Simulation summary

Formula	Space group	System	Method	Remark	Magnetic moment [μB per atom]
Fe$_2$CoPd$_3$	P4/mmm	(110) surface plane, 5.6 Å thick layer	r2SCAN	-	1.60
Pt$_4$NiCo$_5$	Cmmm	-	AM05	-	1.13
Cs$_2$MnBr$_6$	-	(111)-oriented film, thickness: approx. 12 Å, indexing: ordered cell, substitution: Tl for outermost Cs	r2SCAN	-	0.33
Co3In2O8	C2/m	-	HSE06	-	0.08
FeCo$_5$Pd	R3m	(11-20) surface plane, 5.1 Å thick layer	r2SCAN	-	1.81
NdRh₂B₂C	I4/mmm	-	rMS-RPBEl	-	0.48
MnCo$_8$	I4/mmm	-	vdW-DF2	-	1.71
VNbO$_4$	C2/m	-	r2SCAN	-	0.33
MnNi$_2$S$_6$	C2/m	two-dimensional (2D) nanosheet, 1L nanosheet	r2SCAN+rVV10	-	0.33
LiTl$_2$TiCl$_6$	R-3	(10-10) surface plane, 6.0 Å thick layer	r2SCAN+rVV10	-	0.10
CuF$_3$	C2/m	two-dimensional (2D) nanosheet, 2L	HSE06+D3	-	0.50
Co$_3$Ag	Pmmn	-	LDA	-	1.24
CeCuOTe	P4/nmm	-	optPBE-vdW	-	0.25
YNpSb$_2$	P4/mmm	-	HISS	-	0.99
CsRbCdNiF$_6$	F-43m	-	PBEsol	not the ground state	0.20
BaMnFeAs2	I-4m2	(100) surface, 7.9 Å film	r2SCAN+rVV10	doubtful	1.43
Th$_3$NpO$_4$Se$_4$	I4mm	-	r2SCAN	-	0.25
CoGe	R-3m	-	LDA	-	0.31
TiCo6Si6	P6/mmm	-	PBEsol	-	0.04
CoAl3	P63/mmc	(0001) surface, 3.7 Å film	r2SCAN	-	0.16
VGaO3	Cmcm	(010) surface, 6.0 Å film	r2SCAN	not the ground state	0.40
Zr$_2$CrZn	P4/mmm	(110) surface plane, 9.2 Å thick layer	r2SCAN+rVV10	-	0.44
PuTe	Fm-3m	(110) surface, 8.7 Å film	HSEsol	-	3.00
BaV2F6	P-31m	(11-20) surface, 5.5 Å film	HSE06	not the ground state	0.67